[transition-state theory with Eckart tunneling on r2SCAN-D4//ωB97X-D3(BJ)] the gas-phase silylation Ta(N(CH3)2)5 + SiH4 → Ta(N(CH3)2)4(SiH3) + HN(CH3)2 (remark: not checked against measurements): log10 k at 100 °C (high-pressure limit, k in cm³ molecule⁻¹ s⁻¹) = -28.9, log10 k at 200 °C (high-pressure limit, k in cm³ molecule⁻¹ s⁻¹) = -25.8, log10 k at 300 °C (high-pressure limit, k in cm³ molecule⁻¹ s⁻¹) = -23.6, log10 k at 400 °C (high-pressure limit, k in cm³ molecule⁻¹ s⁻¹) = -22.1
[transition-state theory with Eckart tunneling on CCSD(T)//ωB97X-D3(BJ)] exchange reaction BCl3(g) + Zn(C2H5)2(g) → BCl2CH2CH3(g) + Zn(C2H5)Cl(g) (remark: not checked against measurements; its basis overbinds saddles with such heavy atoms, so the barrier is probably too low): log10 k at 100 °C (high-pressure limit, k in cm³ molecule⁻¹ s⁻¹) = -17.3, log10 k at 200 °C (high-pressure limit, k in cm³ molecule⁻¹ s⁻¹) = -16.8, log10 k at 300 °C (high-pressure limit, k in cm³ molecule⁻¹ s⁻¹) = -16.5, log10 k at 400 °C (high-pressure limit, k in cm³ molecule⁻¹ s⁻¹) = -16.2
[transition-state theory with Eckart tunneling on r2SCAN-D4//ωB97X-D3(BJ)] silyl-transfer reaction MoO2I2 + SiH4 → MoO2(SiH3)I + HI in the gas phase (remark: not checked against measurements): log10 k at 100 °C (high-pressure limit, k in cm³ molecule⁻¹ s⁻¹) = -34.5, log10 k at 200 °C (high-pressure limit, k in cm³ molecule⁻¹ s⁻¹) = -29.9, log10 k at 300 °C (high-pressure limit, k in cm³ molecule⁻¹ s⁻¹) = -26.8, log10 k at 400 °C (high-pressure limit, k in cm³ molecule⁻¹ s⁻¹) = -24.6
[transition-state theory with Eckart tunneling on ωB97M-V//ωB97X-D3(BJ)] exchange reaction RhCl(PF3)2(g) + Si2H6(g) → RhH(PF3)2(g) + SiH3SiH2Cl(g) (remark: not checked against measurements; overstated, as the saddle lies below the reactants; the pair may be trapped as a complex): log10 k at 100 °C (high-pressure limit, k in cm³ molecule⁻¹ s⁻¹) = -9.7, log10 k at 200 °C (high-pressure limit, k in cm³ molecule⁻¹ s⁻¹) = -9.7, log10 k at 300 °C (high-pressure limit, k in cm³ molecule⁻¹ s⁻¹) = -10.1, log10 k at 400 °C (high-pressure limit, k in cm³ molecule⁻¹ s⁻¹) = -10.7
[transition-state theory with Eckart tunneling on ωB97M-V//ωB97X-D3(BJ)] the gas-phase reaction MoH2Cp2 + cyclo[OSiH2OSiH2] → MoH(OSiH2OSiH3)Cp2, second reactant: a molecular model of a siloxane ring of two Si; surface modeled: silica (remark: not checked against measurements): log10 k at 100 °C (high-pressure limit, k in cm³ molecule⁻¹ s⁻¹) = -35.4, log10 k at 200 °C (high-pressure limit, k in cm³ molecule⁻¹ s⁻¹) = -30.9, log10 k at 300 °C (high-pressure limit, k in cm³ molecule⁻¹ s⁻¹) = -27.9, log10 k at 400 °C (high-pressure limit, k in cm³ molecule⁻¹ s⁻¹) = -25.8
[transition-state theory with Eckart tunneling on r2SCAN-D4//ωB97X-D3(BJ)] gas-phase reaction WCl5 + HOSiH2OSiH2OH → W(OSiH2OSiH2OH)Cl4 + HCl, path: proton relay through the neighboring OH; second reactant: a molecular model of a pair of neighbouring silanols; surface modeled: silica (remark: not checked against measurements; the direct proton transfer may be lower; overstated, as the saddle lies below the reactants; strong spin-orbit coupling is left out): log10 k at 100 °C (high-pressure limit, k in cm³ molecule⁻¹ s⁻¹) = -12.1, log10 k at 200 °C (high-pressure limit, k in cm³ molecule⁻¹ s⁻¹) = -13.1, log10 k at 300 °C (high-pressure limit, k in cm³ molecule⁻¹ s⁻¹) = -13.7, log10 k at 400 °C (high-pressure limit, k in cm³ molecule⁻¹ s⁻¹) = -14.1
[transition-state theory with Eckart tunneling on ωB97M-V//ωB97X-D3(BJ)] the gas-phase reaction HF + Si(CH3)(OSiH3)3 → CH4 + SiF(OSiH3)3, second reactant: a molecular model of a methyl; surface modeled: a low-k organosilicate (remark: not checked against measurements): log10 k at 100 °C (high-pressure limit, k in cm³ molecule⁻¹ s⁻¹) = -33.3, log10 k at 200 °C (high-pressure limit, k in cm³ molecule⁻¹ s⁻¹) = -29.2, log10 k at 300 °C (high-pressure limit, k in cm³ molecule⁻¹ s⁻¹) = -26.4, log10 k at 400 °C (high-pressure limit, k in cm³ molecule⁻¹ s⁻¹) = -24.4
[transition-state theory with Eckart tunneling on r2SCAN-D4//ωB97X-D3(BJ)] gas-phase protolysis Rh(cod)Cp + CH3OH → Rh(CH3O)(cod) + CpH, cod: 1,5-cyclooctadiene (remark: the same calculation in ωB97M-V missed its lab check on rates): log10 k at 100 °C (high-pressure limit, k in cm³ molecule⁻¹ s⁻¹) = -29.3, log10 k at 200 °C (high-pressure limit, k in cm³ molecule⁻¹ s⁻¹) = -25.1, log10 k at 300 °C (high-pressure limit, k in cm³ molecule⁻¹ s⁻¹) = -22.9, log10 k at 400 °C (high-pressure limit, k in cm³ molecule⁻¹ s⁻¹) = -21.6
[transition-state theory with Eckart tunneling on r2SCAN-D4//ωB97X-D3(BJ)] the gas-phase ligand exchange Rh(CH2CHCH2)(CO)2 + AlH3 → RhH(CO)2 + AlH2(CH2CHCH2) (remark: not checked against measurements; in ωB97M-V at 300 °C it's limited by the products' separation, so only an upper bound; overstated, as the saddle lies below the reactants): log10 k at 100 °C (high-pressure limit, k in cm³ molecule⁻¹ s⁻¹) = -19.9, log10 k at 200 °C (high-pressure limit, k in cm³ molecule⁻¹ s⁻¹) = -17.1, log10 k at 300 °C (high-pressure limit, k in cm³ molecule⁻¹ s⁻¹) = -15.2, log10 k at 400 °C (high-pressure limit, k in cm³ molecule⁻¹ s⁻¹) = -13.9
[transition-state theory with Eckart tunneling on ωB97M-V//ωB97X-D3(BJ)] the gas-phase protolysis SiH3N(CH3)2 + HI → SiH3I + HN(CH3)2 (remark: this method missed its lab check on rates; overstated, as the saddle lies below the reactants): log10 k at 100 °C (high-pressure limit, k in cm³ molecule⁻¹ s⁻¹) = -11.9, log10 k at 200 °C (high-pressure limit, k in cm³ molecule⁻¹ s⁻¹) = -12.4, log10 k at 300 °C (high-pressure limit, k in cm³ molecule⁻¹ s⁻¹) = -12.6, log10 k at 400 °C (high-pressure limit, k in cm³ molecule⁻¹ s⁻¹) = -12.8
[transition-state theory with Eckart tunneling on PW6B95-D3(BJ)//ωB97X-D3(BJ)] the gas-phase reaction HfCpCl3 + B(OH)(OSiH3)2 → Hf(OB(OSiH3)2)CpCl2 + HCl, second reactant: a molecular model of boron's hydroxyl; surface modeled: silica (remark: not checked against measurements): log10 k at 100 °C (high-pressure limit, k in cm³ molecule⁻¹ s⁻¹) = -19.9, log10 k at 200 °C (high-pressure limit, k in cm³ molecule⁻¹ s⁻¹) = -19.2, log10 k at 300 °C (high-pressure limit, k in cm³ molecule⁻¹ s⁻¹) = -18.7, log10 k at 400 °C (high-pressure limit, k in cm³ molecule⁻¹ s⁻¹) = -18.3
[transition-state theory with Eckart tunneling on PBE0-D3(BJ)//ωB97X-D3(BJ)] gas-phase reaction Al(CH3CH(CH3)O)(CH3)2 + SiF(OH)(OSiH3)2 → Al(OSiF(OSiH3)2)(CH3CH(CH3)O)(CH3) + CH4, second reactant: a molecular model of a silanol beside a fluoride; surface modeled: silica (remark: not checked against measurements; overstated, as the saddle lies below the reactants): log10 k at 100 °C (high-pressure limit, k in cm³ molecule⁻¹ s⁻¹) = -13.4, log10 k at 200 °C (high-pressure limit, k in cm³ molecule⁻¹ s⁻¹) = -14.5, log10 k at 300 °C (high-pressure limit, k in cm³ molecule⁻¹ s⁻¹) = -15.2, log10 k at 400 °C (high-pressure limit, k in cm³ molecule⁻¹ s⁻¹) = -15.6